Calculated properties

crystal	case	method	remark	result
bilayer of GaSe-type GaInSe2 (Se-Ga-In-Se from the bottom) on GaSe-type GaInSe2 (Se-In-Ga-Se from the bottom) in AbbA CbbC stacking	atomic planes listed from the bottom, A/B/C for anions and a/b/c for cations	r²SCAN+rVV10	not checked against measurements; rough, as the fitted sliding curve is poor	interlayer shear mode of rigid layers 13.8 cm-1
bilayer of SnSSe (Se-Sn-S from the bottom) on SnSSe (S-Sn-Se from the bottom) in AbC AbC stacking	atomic planes listed from the bottom, A/B/C for anions and a/b/c for cations	optB86b-vdW	not checked against measurements	interlayer shear mode of rigid layers 18.5 cm-1; interlayer breathing mode of rigid layers 28.7 cm-1
bilayer of PtSSe (Se-Pt-S from the bottom) on PtSSe (S-Pt-Se from the bottom) in AbC AbC stacking	atomic planes listed from the bottom, A/B/C for anions and a/b/c for cations	optB86b-vdW	not checked against measurements	interlayer shear mode of rigid layers 20.6 cm-1; interlayer breathing mode of rigid layers 22.6 cm-1
a bilayer of GaSe-type In2SeTe (Te-In-In-Se from the bottom) on GaSe-type In2SeTe (Se-In-In-Te from the bottom) in AbbA CbbC stacking	sites lettered from the bottom, anions in capitals	optB86b-vdW	not checked against measurements	interlayer shear mode of rigid layers 12.5 cm-1; interlayer breathing mode of rigid layers 20.3 cm-1
bilayer of H-MoSTe (Te-Mo-S from the bottom) on H-MoSTe (S-Mo-Te from the bottom) in AbA BaB stacking	atomic planes listed from the bottom, A/B/C for anions and a/b/c for cations	optB86b-vdW	not checked against measurements	interlayer shear mode of rigid layers 21.2 cm-1; interlayer breathing mode of rigid layers 29.8 cm-1
a bilayer of ZrSSe (Se-Zr-S from the bottom) on ZrSSe (S-Zr-Se from the bottom) in AbC AbC stacking	sites lettered from the bottom, anions in capitals	rev-vdW-DF2	not checked against measurements	interlayer shear mode of rigid layers 21.0 cm-1; interlayer breathing mode of rigid layers 37.0 cm-1